Calculated properties

Rb$_{3}$NdY$_{2}$S$_{6}$ (C2/m, No. 12) was studied in r²SCAN+rVV10, where its electron density of states mass equals 1.4 m_e, its effective density of conduction states at 300 K equals 4e+19 per cm³, its distance to the next conduction band equals 0.38 eV, its hole mass equals 0.92 m_e, its hole density of states mass equals 1.8 m_e and its effective density of valence states at 300 K equals 6.1e+19 per cm³.
ZnPtTeO6 (P-31c) was studied in r2SCAN meta-GGA, where its electron density of states mass equals 0.40 m_e, its effective density of conduction states at 300 K equals 6.3e+18 per cm³, its distance to the next conduction band equals 0.99 eV, its hole mass equals 3.3 m_e, its hole density of states mass equals 11 m_e and its effective density of valence states at 300 K equals 9.7e+20 per cm³.
Within r²SCAN+rVV10, C$_{12}$H$_{12}$Br$_{4}$N$_{2}$O$_{4}$ (C2/c, No. 15) is found to have an electron density of states mass of 7.9 m_e, an effective density of conduction states at 300 K of 5.5e+20 per cm³, a distance to the next conduction band of 0.00 eV, a hole mass of 2.4 m_e, a hole density of states mass of 3.1 m_e and an effective density of valence states at 300 K of 1.4e+20 per cm³.
C$_{13}$H$_{13}$F$_{3}$O$_{2}$ (P-1, No. 2) was studied in r²SCAN+rVV10, where its electron density of states mass equals 16 m_e, its effective density of conduction states at 300 K equals 1.6e+21 per cm³, its distance to the next conduction band equals 0.00 eV, its hole mass equals 13 m_e, its hole density of states mass equals 9.6 m_e and its effective density of valence states at 300 K equals 7.5e+20 per cm³.
Within r2SCAN meta-GGA, Fr$_{3}$AlH$_{6}$ (Fm-3m, No. 225) is found to have an electron density of states mass of 0.93 m_e, an effective density of conduction states at 300 K of 2.3e+19 per cm³, a distance to the next conduction band of 1.35 eV, a hole mass of 1.1 m_e, a hole density of states mass of 8.8 m_e and an effective density of valence states at 300 K of 6.5e+20 per cm³.
Within r²SCAN+U, Tl2CdCoF6 (P2/m) is found to have an electron density of states mass of 0.59 m_e, an effective density of conduction states at 300 K of 1.1e+19 per cm³, a distance to the next conduction band of its spin of 0.41 eV, a hole mass of 21 m_e, a hole density of states mass of 11 m_e and an effective density of valence states at 300 K of 8.6e+20 per cm³.
Within r2SCAN meta-GGA, Ba(OCN)I (Pnma, No. 62) is found to have an electron density of states mass of 0.89 m_e, an effective density of conduction states at 300 K of 2.1e+19 per cm³, a distance to the next conduction band of 0.10 eV, a hole mass of 3.2 m_e, a hole density of states mass of 5.4 m_e and an effective density of valence states at 300 K of 3.2e+20 per cm³.
Within r²SCAN+rVV10, In$_{2}$PoSe$_{2}$ (I4$_{1}$md, No. 109) is found to have an electron density of states mass of 0.17 m_e, an effective density of conduction states at 300 K of 1.7e+18 per cm³, a distance to the next conduction band of 0.60 eV, a hole mass of 2.0 m_e, a hole density of states mass of 2.8 m_e and an effective density of valence states at 300 K of 1.2e+20 per cm³.
Within r²SCAN+rVV10, Cs4AuBrF2 (I4/mmm) is found to have an electron density of states mass of 1.7 m_e, an effective density of conduction states at 300 K of 5.5e+19 per cm³, a distance to the next conduction band of 0.00 eV, a hole mass of 0.61 m_e, a hole density of states mass of 0.58 m_e and an effective density of valence states at 300 K of 1.1e+19 per cm³.
Within r2SCAN meta-GGA, PbPtTiO$_{6}$ (P-31c, No. 163) is found to have an electron density of states mass of 0.93 m_e, an effective density of conduction states at 300 K of 2.2e+19 per cm³, a distance to the next conduction band of 0.67 eV, a hole mass of 2.8 m_e, a hole density of states mass of 8.4 m_e and an effective density of valence states at 300 K of 6.1e+20 per cm³.
K$_{3}$PuSb$_{2}$Te$_{6}$ (C2/m, No. 12) was studied in r²SCAN+rVV10, where its electron density of states mass equals 10 m_e, its effective density of conduction states at 300 K equals 7.9e+20 per cm³, its distance to the next conduction band of its spin equals 0.00 eV, its hole mass equals 19 m_e, its hole density of states mass equals 13 m_e and its effective density of valence states at 300 K equals 1.2e+21 per cm³.
ZnAs$_{2}$O$_{4}$ (P4$_{2}$/mbc, No. 135) was studied in r2SCAN meta-GGA, where its electron density of states mass equals 1.0 m_e, its effective density of conduction states at 300 K equals 2.6e+19 per cm³, its distance to the next conduction band equals 0.25 eV, its hole mass equals 1.9 m_e, its hole density of states mass equals 3.8 m_e and its effective density of valence states at 300 K equals 1.9e+20 per cm³.
C$_{10}$H$_{6}$I$_{2}$ (Cc, No. 9) was studied in r²SCAN+rVV10, where its electron density of states mass equals 3.1 m_e, its effective density of conduction states at 300 K equals 1.4e+20 per cm³, its distance to the next conduction band equals 0.05 eV, its hole mass equals 7.6 m_e, its hole density of states mass equals 5.2 m_e and its effective density of valence states at 300 K equals 3e+20 per cm³.
Within r2SCAN meta-GGA, Mg2VO3(PO4) (Cm) is found to have an electron density of states mass of 12 m_e, an effective density of conduction states at 300 K of 1e+21 per cm³, a distance to the next conduction band of 0.08 eV, a hole mass of 5.8 m_e, a hole density of states mass of 7.5 m_e and an effective density of valence states at 300 K of 5.1e+20 per cm³.
Within r2SCAN meta-GGA, InVO$_{4}$ (Pnc2, No. 30) is found to have an electron density of states mass of 5.1 m_e, an effective density of conduction states at 300 K of 2.9e+20 per cm³, a distance to the next conduction band of 0.00 eV, a hole mass of 3.9 m_e, a hole density of states mass of 7.1 m_e and an effective density of valence states at 300 K of 4.7e+20 per cm³.
Rb$_{3}$Bi$_{5}$Cu$_{2}$S$_{10}$ (Pnnm, No. 58) was studied in r²SCAN+rVV10, where its electron density of states mass equals 2.4 m_e, its effective density of conduction states at 300 K equals 9.2e+19 per cm³, its distance to the next conduction band equals 0.00 eV, its hole mass equals 1.3 m_e, its hole density of states mass equals 6.0 m_e and its effective density of valence states at 300 K equals 3.7e+20 per cm³.
Within r²SCAN+rVV10, Ba2CuUS5 (Cmc21) is found to have an electron density of states mass of 9.3 m_e, an effective density of conduction states at 300 K of 7.1e+20 per cm³, a distance to the next conduction band of its spin of 0.00 eV, a hole mass of 1.5 m_e, a hole density of states mass of 2.6 m_e and an effective density of valence states at 300 K of 1.1e+20 per cm³.
Bi$_{4}$In$_{2}$S$_{9}$ (P-3c1, No. 165) was studied in r²SCAN+rVV10, where its electron density of states mass equals 0.32 m_e, its effective density of conduction states at 300 K equals 4.6e+18 per cm³, its distance to the next conduction band equals 0.13 eV, its hole mass equals 0.74 m_e, its hole density of states mass equals 0.76 m_e and its effective density of valence states at 300 K equals 1.6e+19 per cm³.
Cs2MnNp2Se6 (C2/m) was studied in r²SCAN+rVV10, where its electron density of states mass equals 17 m_e, its effective density of conduction states at 300 K equals 1.8e+21 per cm³, its distance to the next conduction band of its spin equals 0.01 eV, its hole mass equals 19 m_e, its hole density of states mass equals 9.4 m_e and its effective density of valence states at 300 K equals 7.2e+20 per cm³.
LuOAt (P4/nmm, No. 129) was studied in r²SCAN+rVV10, where its electron density of states mass equals 3.0 m_e, its effective density of conduction states at 300 K equals 1.3e+20 per cm³, its distance to the next conduction band equals 0.00 eV, its hole mass equals 0.51 m_e, its hole density of states mass equals 3.2 m_e and its effective density of valence states at 300 K equals 1.5e+20 per cm³.
CsLiPuCl$_{5}$ (C2/c, No. 15) was studied in r²SCAN+rVV10, where its electron density of states mass equals 9.1 m_e, its effective density of conduction states at 300 K equals 6.9e+20 per cm³, its distance to the next conduction band of its spin equals 0.00 eV, its distance to the conduction bottom of the other spin equals 1.62 eV, its hole mass equals 39 m_e and its hole density of states mass equals 14 m_e.
Within r2SCAN meta-GGA, YbCmV$_{2}$O$_{8}$ (I-4m2, No. 119) is found to have an electron density of states mass of 27 m_e, an effective density of conduction states at 300 K of 3.6e+21 per cm³, a distance to the next conduction band of its spin of 2.23 eV, a distance to the conduction bottom of the other spin of 2.34 eV, a hole mass of 11 m_e and a hole density of states mass of 10 m_e.
RbF$_{2}$ (I4/mmm, No. 139) was studied in r2SCAN meta-GGA, where its electron density of states mass equals 13 m_e, its effective density of conduction states at 300 K equals 1.2e+21 per cm³, its hole mass equals 12 m_e, its hole density of states mass equals 22 m_e, its effective density of valence states at 300 K equals 2.6e+21 per cm³ and its distance to the next valence band of its spin equals 0.01 eV.
Within r²SCAN+rVV10, Na$_{2}$Y$_{2}$NpS$_{6}$ (C2/m, No. 12) is found to have an electron density of states mass of 6.9 m_e, an effective density of conduction states at 300 K of 4.5e+20 per cm³, a distance to the next conduction band of its spin of 0.00 eV, a hole mass of 11 m_e, a hole density of states mass of 12 m_e and an effective density of valence states at 300 K of 1e+21 per cm³.
NdSmBr3 (C2/m) was studied in r²SCAN+rVV10, where its electron density of states mass equals 4.4 m_e, its effective density of conduction states at 300 K equals 2.3e+20 per cm³, its distance to the next conduction band equals 0.04 eV, its hole mass equals 2.8 m_e, its hole density of states mass equals 4.2 m_e and its effective density of valence states at 300 K equals 2.1e+20 per cm³.
KLiBeCl$_{4}$ (P2$_{1}$/m, No. 11) was studied in r2SCAN meta-GGA, where its electron density of states mass equals 0.46 m_e, its effective density of conduction states at 300 K equals 7.9e+18 per cm³, its distance to the next conduction band equals 1.19 eV, its hole mass equals 2.2 m_e, its hole density of states mass equals 5.2 m_e and its effective density of valence states at 300 K equals 3e+20 per cm³.
Er$_{2}$CF$_{2}$ (P-3m1, No. 164) was studied in r2SCAN meta-GGA, where its electron density of states mass equals 1.3 m_e, its effective density of conduction states at 300 K equals 3.9e+19 per cm³, its distance to the next conduction band equals 3.11 eV, its hole mass equals 2.3 m_e, its hole density of states mass equals 7.9 m_e and its effective density of valence states at 300 K equals 5.5e+20 per cm³.
Within r2SCAN meta-GGA, Cd$_{2}$P$_{2}$O$_{7}$·2H$_{2}$O (P-1, No. 2) is found to have an electron density of states mass of 0.47 m_e, an effective density of conduction states at 300 K of 8.1e+18 per cm³, a distance to the next conduction band of 2.11 eV, a hole mass of 13 m_e, a hole density of states mass of 12 m_e and an effective density of valence states at 300 K of 1e+21 per cm³.
FrIF4 (I4/mcm) was studied in r2SCAN meta-GGA, where its electron density of states mass equals 0.94 m_e, its effective density of conduction states at 300 K equals 2.3e+19 per cm³, its distance to the next conduction band equals 0.54 eV, its hole mass equals 34 m_e, its hole density of states mass equals 22 m_e and its effective density of valence states at 300 K equals 2.6e+21 per cm³.
Ba$_{3}$FeUSe$_{6}$ (R-3c, No. 167) was studied in r²SCAN+rVV10, where its electron density of states mass equals 3.4 m_e, its effective density of conduction states at 300 K equals 1.6e+20 per cm³, its distance to the next conduction band of its spin equals 0.00 eV, its hole mass equals 28 m_e, its hole density of states mass equals 11 m_e and its effective density of valence states at 300 K equals 8.9e+20 per cm³.
PbCuMn2Cl8 (Cmmm) was studied in r²SCAN+U+rVV10, where its electron density of states mass equals 5.4 m_e, its effective density of conduction states at 300 K equals 3.1e+20 per cm³, its distance to the next conduction band of its spin equals 3.41 eV, its hole mass equals 1.3 m_e, its hole density of states mass equals 3.8 m_e and its effective density of valence states at 300 K equals 1.9e+20 per cm³.
C$_{13}$H$_{17}$FO$_{3}$S (P2$_{1}$, No. 4) was studied in r²SCAN+rVV10, where its electron density of states mass equals 9.6 m_e, its effective density of conduction states at 300 K equals 7.5e+20 per cm³, its distance to the next conduction band equals 0.00 eV, its hole mass equals 11 m_e, its hole density of states mass equals 6.3 m_e and its effective density of valence states at 300 K equals 4e+20 per cm³.